DFT results

crystal	system	functional	initial-state length of the breaking As–C bond [Å]
otherwise clean InAs(111)B-2×2	reaction C2H5* → C2H5(g) (desorption of a radical) at a surface As adatom, nothing adsorbed on one neighboring As, simulation cell of 1.92 nm²	r²SCAN+rVV10	2.00